DFT results

clean AlN(11-20), reaction CBr4(g) → CBr3* + Br* (dissociative adsorption; CBr3 goes to the N atom and Br to the Al atom) at two bonded surface atoms (bare Al and bare N), 1.07 nm² cell by r²SCAN+rVV10 (remark: its k-points omit Γ, so the gap may be too wide) => slab HOMO energy vs. vacuum before reaction -6.06 eV, pre-reaction slab LUMO (vs. vacuum) -2.03 eV, top of the slab's occupied states referenced to vacuum after the step once any gaseous product has left -5.73 eV, position of the reacted slab's lowest empty electronic state relative to E_vac after release of any product gas -4.52 eV
OH-terminated α-cristobalite SiO₂(101) with 4.9 OH nm⁻² as single silanols, reaction O-Si(NCO)3* + H2O → O-Si(NCO)2(OH)* + HNCO (co-reactant's ligand exchange; following O-H* + Si(NCO)4 → O-Si(NCO)3* + HNCO; the grafted Si is bonded to one O of the surface), slab area 1.63 nm² per cell by r²SCAN+rVV10 => top of the slab's occupied states referenced to vacuum after the step once any gaseous product has left -7.93 eV, position of the reacted slab's lowest empty electronic state relative to E_vac after release of any product gas -1.53 eV, change in outward dipole moment per cell from the pre-reaction to the post-reaction surface (any gaseous product removed) 0.05 e Å
Ge(111), with one H on each top Ge atom, etch step (*Ge)3Ge(CH3) + H2O(g) → (*Ge)2Ge(CH3)(OH) + *GeH (H2O breaking the Ge-Ge back bond), 1.25 nm² cell by r²SCAN+rVV10 (remark: its k-points omit Γ, so the gap may be too wide) => slab HOMO energy vs. vacuum before the reaction step -4.56 eV, E_LUMO (slab, before reaction, vs. vacuum) -3.07 eV
fluorine-passivated Si(100)-2×1 surface with one fluorine atom on each dimer atom, etch step (*Si)2SnF2 → the surface without it + SnF2(g) (SnF2 leaving; once the site has reacted with 1 F2; Sn in place of the reacting Si atom), supercell cross-section 1.18 nm² by r²SCAN+rVV10 (remark: its k-points omit Γ, so the gap may be too wide) => slab HOMO energy vs. vacuum before the reaction step -6.92 eV, E_LUMO (slab, before reaction, vs. vacuum) -5.52 eV, top of the slab's occupied states relative to vacuum at the end of the step, with any evolved gas removed -6.70 eV, bottom of the slab's unoccupied states relative to vacuum at the end of the step, with any evolved gas removed -5.78 eV
GaP(110) (clean surface), etch step *GaCl2 + Cl2(g) → *GaCl2-Cl + Cl (on 1 P), where Cl is shared with Ga (Cl2 splitting its Cl-Cl bond; once the site has reacted with 2 Cl2), supercell cross-section 1.25 nm² by r²SCAN+rVV10 (remark: its k-points omit Γ, so the gap may be too wide) => slab HOMO energy vs. vacuum before the reaction step -6.40 eV, E_LUMO (slab, before reaction, vs. vacuum) -4.57 eV
β-Si₃N₄(101̄0) with surface group densities of 4.5 nm⁻² for NH₂ and 4.5 nm⁻² for NH, etch step (*N)2SiF2 + HF(g) + HF(g) → (*N)SiF3 + *NH + HF(g) (HF breaking the Si-N back bond, with a second HF as the proton's relay; once the site has reacted with 1 HF), supercell cross-section 1.32 nm² by r²SCAN+rVV10 => slab HOMO energy vs. vacuum before the reaction step -4.94 eV, E_LUMO (slab, before reaction, vs. vacuum) -0.83 eV, transition-state shift in the cell's outward dipole moment, referenced to the surface before the step -0.41 e Å
GaN(101̄0) with all top-layer Ga and N atoms singly terminated by NH₂ and H, respectively, etch step *NH + HF(g) → F (held as an anion, near the surface but with no covalent bond to it) + *NH-H (HF splitting its H-F bond), supercell cross-section 0.99 nm² by r²SCAN+rVV10 => slab HOMO energy vs. vacuum before the reaction step -5.09 eV, E_LUMO (slab, before reaction, vs. vacuum) -2.53 eV
diamond(100)-(2×1), with one H on each dimer atom, etch step (*C)2(*CH)CH + H2O(g) → (*C)(*CH)CH(OH) + *CH (H2O breaking the C-C back bond), supercell cross-section 1.01 nm² by r²SCAN+rVV10 (remark: its k-points omit Γ, so the gap may be too wide) => slab HOMO energy vs. vacuum before the reaction step -4.66 eV, E_LUMO (slab, before reaction, vs. vacuum) -0.30 eV
bare In0.5Ga0.5As(110), etch step *GaCl + HCl(g) → *GaCl-Cl + H (on 1 As), where Cl is shared with In (HCl splitting its H-Cl bond; once the site has reacted with 1 HCl), 1.46 nm² cell by r²SCAN+rVV10 (remark: its k-points omit Γ, so the gap may be too wide; the alloy is an ordered stand-in) => slab HOMO energy vs. vacuum before the reaction step -5.61 eV, E_LUMO (slab, before reaction, vs. vacuum) -3.96 eV
hexagonal (wurtzite) ZnO(0001), hydroxylated with 5.6 bridging OH per nm², reaction O-H* + O-ZnMe* → (O)2Zn* + CH4 (later ligand exchange; following O-H* + ZnMe2 → O-ZnMe* + CH4; the grafted Zn is bonded to one O and one OH of the surface), slab area 1.08 nm² per cell by r²SCAN+rVV10 (remark: may be largely strain; the polar slab has an unscreened field) => top of the slab's occupied states referenced to vacuum after the step once any gaseous product has left -5.01 eV, position of the reacted slab's lowest empty electronic state relative to E_vac after release of any product gas -3.56 eV, change in outward dipole moment per cell from the pre-reaction to the post-reaction surface (any gaseous product removed) 0.04 e Å
clean Si(001)-2×1, strained by +1.5% in its plane, neutral P atom on Si's site, slab area 2.44 nm² per cell by r²SCAN+rVV10 (remark: its k-points omit Γ, so the gap may be too wide; the reference's carrier lies at the surface, so it depends on that one's depth) => highest occupied level of the slab (with P in the fourth atomic layer (between the dimer rows), relative to vacuum) -5.01 eV, lowest unoccupied level of the slab (with P in the fourth atomic layer (between the dimer rows), relative to vacuum) -4.90 eV, highest occupied level of the slab (with P in the fourth atomic layer (under a dimer row), relative to vacuum) -5.03 eV, lowest unoccupied level of the slab (with P in the fourth atomic layer (under a dimer row), relative to vacuum) -4.85 eV
otherwise hydrogen-covered (112̄0) face of 4H-SiC, reaction CH3* + H* → CH2* + H2(g) (elimination from an adsorbed fragment; the group's H leaves with the other site's H) at two bonded surface atoms (Si-CH3 and C-H), slab area 1.07 nm² per cell by r²SCAN+rVV10 (remark: its k-points omit Γ, so the gap may be too wide; the path's product lies well above the lowest) => top of the slab's occupied states referenced to vacuum after the step once any gaseous product has left -5.43 eV, position of the reacted slab's lowest empty electronic state relative to E_vac after release of any product gas -3.64 eV
hydroxylated α-Al2O3(0001), with 15.3 bridging OH per nm², reaction O-H* + SiHMe(OEt)2 → O-SiHMe(OEt)* + EtOH (first ligand exchange), 1.37 nm² cell by r²SCAN+rVV10 => slab HOMO energy vs. vacuum before reaction -5.57 eV, pre-reaction slab LUMO (vs. vacuum) -0.60 eV, Δμ_z per cell at the TS relative to the surface before reaction (z along the outward normal) -0.34 e Å
bare ZrO₂(1̄11) in the monoclinic phase, reaction Ti(NMe2)4 → Ti(NMe2)3* + NMe2* (dissociative adsorption), slab area 1.33 nm² per cell by r²SCAN+rVV10 => slab HOMO energy vs. vacuum before reaction -6.88 eV, pre-reaction slab LUMO (vs. vacuum) -2.72 eV, Δμ_z per cell at the TS relative to the surface before reaction (z along the outward normal) 0.66 e Å
fluorinated anatase TiO₂(101) (5.2 terminal F nm⁻², 5.2 bridging F nm⁻²), etch step *TiF + HCl(g) → *TiF-Cl + H (on 1 O), where Cl is shared with Ti (HCl splitting its H-Cl bond), at a site with one Ti that starts bonded to O at 1.86, O at 1.93, O at 1.93, O at 1.96, O at 2.00 and F at 1.98 Å, 1.16 nm² cell by r²SCAN+rVV10 => slab HOMO energy vs. vacuum before the reaction step -9.69 eV, E_LUMO (slab, before reaction, vs. vacuum) -6.76 eV, transition-state shift in the cell's outward dipole moment, referenced to the surface before the step -0.05 e Å
amorphous Si₂N₂O surface with 1.7 NH₂/nm², 3.4 OH/nm² and 3.4 NH/nm², etch step (*N)(*O)2Si(NH2) + HF(g) → (*N)(*O)2SiF + NH3(g) (HF replacing NH2), attack on the 1.71 Å bond of the Si with pre-reaction bonds to O (1.63, 1.64 Å) and N (1.71, 1.72 Å), in a cell of 1.18 nm² by r²SCAN+rVV10 (remark: one patch of a glass that a learned potential made; one site of one small amorphous model; the surface is metastable, as it has a lower form) => slab HOMO energy vs. vacuum before the reaction step -5.58 eV, E_LUMO (slab, before reaction, vs. vacuum) -1.15 eV, transition-state shift in the cell's outward dipole moment, referenced to the surface before the step 0.12 e Å, Hirshfeld charge on the reacting Si atom at the transition state 0.55 e